Simulation summary

compound & symmetry & system & functional & remark & result \\
\hline
K2Na2HgAs2 & R-3m & (11-20) surface, 10.6 Å film & HSE03 & - & calculated bandgap 1.01 eV \\
orthorhombic Pt$_{3}$Si & Pnma & (100) facet, film 8.3 angstroms in thickness & r2SCAN meta-GGA & - & electron work function 5.01 eV \\
ZrCuAl & Imma & - & LDA (VWN) & - & density of states within about 0.4 eV of the Fermi energy 0.964 states/eV per atom \\
La3ZnAlS7 & P6_3 & lutetium on the lanthanum site (Lu(La)), 1 of 12 replaced & PET-MAD-S 1.6 (machine-learned potential) & - & substitutional energy 1.06 eV \\
cubic Y$_{2}$RuNi & Fm$\bar{3}$m & (110) facet, film 7.1 angstroms in thickness & GGA-PBEsol & doubtful & density of states within about 0.2 eV of the Fermi energy 0.680 states/eV per atom \\
Ca2MgAg3 & P-3m1 & (10-10) surface, 13.0 Å film & HSE06 hybrid DFT & doubtful: it includes the strain energy of another functional's geometry & γ$_{surf}$ 0.70 J m-2 \\
monoclinic ordered Mg$_{0.4}$Cd$_{0.4}$Zn$_{0.2}$S & Cm & (010) facet, film 4.0 angstroms in thickness & HSE06 hybrid DFT & - & valence band maximum below the vacuum level 6.98 eV \\
tetragonal AgInSn$_{2}$ & P4/mmm & (110) facet, film 7.0 angstroms in thickness & r2SCAN+SOC & - & density of states within about 0.2 eV of the Fermi energy 0.353 states/eV per atom \\
monoclinic BaAgVTe$_{3}$ & P2$_{1}$/m & (010) facet, film 8.5 angstroms in thickness & r2SCAN meta-GGA & - & electron affinity χ 4.21 eV \\
orthorhombic LaScNi$_{10}$ & Pmmm & neutral antisite lanthanum on the nickel sublattice (site 1 of 5), relative to the pure elements, supercell of 24 atoms & HSE06 hybrid DFT & doubtful: it includes the strain energy of another functional's geometry & energy of formation 2.12 eV \\
hexagonal Zr$_{6}$Ga$_{2}$Al & P$\bar{6}$2m & (10$\bar{1}$0) facet, film 19.5 angstroms in thickness & GGA-PBEsol & - & electron work function 3.77 eV \\
monoclinic ordered W$_{0.5}$Mo$_{0.5}$S$_{0.5}$Se$_{1.5}$ & P2$_{1}$/m & 2D sheet, 2 ML & r2SCAN+D3(BJ) & - & electron affinity χ 3.74 eV \\
monoclinic LaZn$_{5}$Ga$_{7}$ & C2 & neutral missing zinc atom (next to 6 Ga and 4 Zn), 26 atoms/cell & r2SCAN meta-GGA & - & density of states within about 0.4 eV of the Fermi energy 0.332 states/eV per atom \\
tetragonal ScRhCuSi$_{2}$ & I$\bar{4}$m2 & neutral antisite silicon on the copper sublattice, 25 atoms/cell & SCAN+rVV10 & - & density of states within about 0.4 eV of the Fermi energy 0.470 states/eV per atom \\
Ta2NbSe3 & R32 & - & r2SCAN meta-GGA & - & density of states within about 0.4 eV of the Fermi energy 0.658 states/eV per atom; polycrystalline shear modulus in the Voigt-Reuss-Hill approximation 81.55 GPa; VRH Young's modulus 210.7 GPa; Hill-averaged Poisson ratio 0.292; v$_{L}$ (polycrystal) 5.061 km s⁻¹; v$_{t}$ (polycrystal) 2.743 km s⁻¹ \\
TaPt2Se5Te & Cm & - & r2SCAN+D3(BJ) & - & density of states within about 0.4 eV of the Fermi energy 0.260 states/eV per atom \\